According to HSE06 hybrid DFT, TaPt in Cmcm (+3% biaxial strain in the (010) plane) has a D(E) averaged from about 0.2 eV below to about 0.2 eV above E_F of 0.461 states/eV per atom, an avg. Fermi velocity v_F of 4.488 10⁵ m/s, a strain energy of 39.85 meV per atom and an average in-plane stress (σ_xx + σ_yy)/2 (tensile > 0) of 12.43 GPa. According to r2SCAN+D3(BJ), 1T-VTe2 in P-3m1 (+4.5% shear strain between [1-100] and [11-20]) has a D(E) averaged from about 0.2 eV below to about 0.2 eV above E_F of 0.484 states/eV per atom, an avg. Fermi velocity v_F of 3.290 10⁵ m/s, a spin polarization near E_F of 57.67 %, a largest on-site spin moment of 1.631 Bohr magnetons, a strain energy of -8.234 meV per atom and a shear stress τ of -0.135 GPa. According to TM, Ca2CdSnN in P4/mmm has a D(E) averaged from about 0.2 eV below to about 0.2 eV above E_F of 0.543 states/eV per atom. At the OFR2 level, As2BiY3 in No. 164 ((0001) in-plane biaxial strain of -1.6%) shows a D(E) averaged from about 0.2 eV below to about 0.2 eV above E_F of 0.212 states/eV per atom, a strain energy of 5.609 meV per atom and an average in-plane stress (σ_xx + σ_yy)/2 (tensile > 0) of -1.993 GPa. At the r2SCAN+SOC level, the Ca-Zr-Ir compound CaZrIr2 in No. 123 ((001) in-plane biaxial strain of -3%) shows a D(E) averaged from about 0.2 eV below to about 0.2 eV above E_F of 0.340 states/eV per atom, a strain energy of 27.27 meV per atom and an average in-plane stress (σ_xx + σ_yy)/2 (tensile > 0) of -7.324 GPa. According to DFT-LDA, the hafnium zirconium niobium silicide HfZrNb2Si2 in No. 107 has a D(E) averaged from about 0.2 eV below to about 0.2 eV above E_F of 0.452 states/eV per atom. At the DFT-LDA level, CrB in Cmcm shows a D(E) averaged from about 0.2 eV below to about 0.2 eV above E_F of 0.653 states/eV per atom and an avg. Fermi velocity v_F of 3.488 10⁵ m/s. At the r2SCAN+rVV10 level, the ruthenium aluminum silicide Ru2AlSi2 in No. 164 (keeping the Co2AlSi2 lattice) shows a D(E) averaged from about 0.2 eV below to about 0.2 eV above E_F of 0.435 states/eV per atom. At the DFT (PBEsol) level, the Ti-Ru compound Ti3Ru in No. 225 shows a D(E) averaged from about 0.2 eV below to about 0.2 eV above E_F of 1.773 states/eV per atom, an avg. Fermi velocity v_F of 3.096 10⁵ m/s, an isotropic shear modulus μ (Hill approximation) of 47.85 GPa, a Young's modulus (Voigt–Reuss–Hill average) of 131.0 GPa, a second-order elastic constant C11 of 234.7 GPa and a second-order elastic constant C12 of 132.9 GPa. At the DFT (PBEsol) level, Y5Co4Cu in P4/mmm shows a D(E) averaged from about 0.2 eV below to about 0.2 eV above E_F of 0.631 states/eV per atom, a spin polarization near E_F of 2.72 %, an isotropic shear modulus μ (Hill approximation) of 42.43 GPa, a Young's modulus (Voigt–Reuss–Hill average) of 110.1 GPa, a second-order elastic constant C11 of 160.9 GPa and a second-order elastic constant C12 of 46.76 GPa. At the DFT-LDA level, ZrRh2Li in P4/mmm (+3.6% shear strain between [110] and [001]) shows a D(E) averaged from about 0.2 eV below to about 0.2 eV above E_F of 0.438 states/eV per atom, an avg. Fermi velocity v_F of 5.180 10⁵ m/s, a strain energy of 4.411 meV per atom and a shear stress τ of 2.737 GPa. At the HSE06 hybrid DFT level, the Ru-Ir-Cu-Al compound RuIr2CuAl4 in No. 99 shows a D(E) averaged from about 0.2 eV below to about 0.2 eV above E_F of 0.162 states/eV per atom. At the DFT-LDA level, the cadmium mercury selenide CdHgSe2 in No. 160 shows a D(E) averaged from about 0.2 eV below to about 0.2 eV above E_F of 0.265 states/eV per atom and an avg. Fermi velocity v_F of 1.922 10⁵ m/s. According to DFT-LDA, the Ti-Pt-Li-In compound Ti2PtLiIn2 in No. 187 has a D(E) averaged from about 0.2 eV below to about 0.2 eV above E_F of 0.822 states/eV per atom. At the HSE06 hybrid DFT level, orthorhombic B2Ru (shear strain of +2.25% between the [001] and [100] directions) shows a D(E) averaged from about 0.2 eV below to about 0.2 eV above E_F of 0.119 states/eV per atom, a strain energy of 1.662 meV per atom and a shear stress τ of 2.654 GPa. According to DFT-LDA, the silver calcium phosphide Ag4CaP2 in No. 166 has a D(E) averaged from about 0.2 eV below to about 0.2 eV above E_F of 0.114 states/eV per atom. At the DFT-LDA level, cubic CNb shows a D(E) averaged from about 0.2 eV below to about 0.2 eV above E_F of 0.363 states/eV per atom and an avg. Fermi velocity v_F of 8.088 10⁵ m/s. At the r2SCAN meta-GGA level, the zirconium germanide Zr2Ge in No. 140 shows a D(E) averaged from about 0.2 eV below to about 0.2 eV above E_F of 0.437 states/eV per atom, a Drude plasma energy ħω_p averaged over directions of 3.737 eV, an unscreened plasma energy in the basal plane of 2.842 eV, an ω_p ∥ c of 5.074 eV, a direction-averaged ρλ of 17.93 10⁻¹⁶ Ω m² and a ρλ perpendicular to the c-axis of 27.28 10⁻¹⁶ Ω m². At the HSE06 hybrid DFT level, SrCuZn2Ga in Imm2 shows a D(E) averaged from about 0.2 eV below to about 0.2 eV above E_F of 0.429 states/eV per atom, an isotropic shear modulus μ (Hill approximation) of 24.24 GPa, a Young's modulus (Voigt–Reuss–Hill average) of 63.15 GPa, a ν (Hill average) of 0.302, a longitudinal wave velocity of the polycrystalline aggregate of 3.849 km/s and a speed of sound (shear waves, polycrystal) of 2.049 km/s. According to DFT (PBEsol), the yttrium gallium hydride YGaH6 in No. 166 (biaxially strained by +2% in the (0001) plane, cell otherwise fixed) has a D(E) averaged from about 0.2 eV below to about 0.2 eV above E_F of 0.106 states/eV per atom, a strain energy of 3.703 meV per atom and an average in-plane stress (σ_xx + σ_yy)/2 (tensile > 0) of 3.534 GPa. According to DFT-LDA, NbWS3Te in P3m1 has a D(E) averaged from about 0.2 eV below to about 0.2 eV above E_F of 0.475 states/eV per atom. At the HSE06 hybrid DFT level, Ti2ZnAl3 in Cmmm shows a D(E) averaged from about 0.2 eV below to about 0.2 eV above E_F of 0.340 states/eV per atom. According to revTPSS, B2 AlIr has a D(E) averaged from about 0.2 eV below to about 0.2 eV above E_F of 0.246 states/eV per atom and an avg. Fermi velocity v_F of 3.831 10⁵ m/s. At the vdW-DF-cx level, the Zn-Tl compound ZnTl2 in No. 140 shows a D(E) averaged from about 0.2 eV below to about 0.2 eV above E_F of 0.427 states/eV per atom. According to SCAN, the barium gallium silicide BaGa3Si in No. 107 has a D(E) averaged from about 0.2 eV below to about 0.2 eV above E_F of 0.192 states/eV per atom. According to HSE06 hybrid DFT, the nickel copper silicide Ni2CuSi in No. 139 has a D(E) averaged from about 0.2 eV below to about 0.2 eV above E_F of 0.343 states/eV per atom and an avg. Fermi velocity v_F of 7.438 10⁵ m/s. At the HSE06 hybrid DFT level, the yttrium tantalum germanide YTaGe in No. 129 (keeping the YZrGe lattice) shows a D(E) averaged from about 0.2 eV below to about 0.2 eV above E_F of 0.814 states/eV per atom. At the BEEF-vdW level, Pt2S2Se4Ti in No. 156 (at p = 4 GPa) shows a D(E) averaged from about 0.2 eV below to about 0.2 eV above E_F of 0.270 states/eV per atom. At the DFT (PBEsol) level, 2H-Se2V shows a D(E) averaged from about 0.2 eV below to about 0.2 eV above E_F of 0.432 states/eV per atom, a spin polarization near E_F of -31.35 % and a largest on-site spin moment of 0.794 Bohr magnetons. According to vdW-DF3-opt2, the Sr-Ag-In compound SrAg2In in No. 216 has a D(E) averaged from about 0.2 eV below to about 0.2 eV above E_F of 0.628 states/eV per atom. At the PBEsol+SOC level, the Mn-Pt-Cu compound MnPtCu2 in No. 139 shows a D(E) averaged from about 0.2 eV below to about 0.2 eV above E_F of 0.427 states/eV per atom, a largest on-site spin moment of 3.645 Bohr magnetons and a magnitude of the largest atomic orbital magnetic moment of 0.015 Bohr magnetons. At the HISS level, the scandium gallium oxide Sc3GaO in No. 47 shows a D(E) averaged from about 0.2 eV below to about 0.2 eV above E_F of 0.371 states/eV per atom.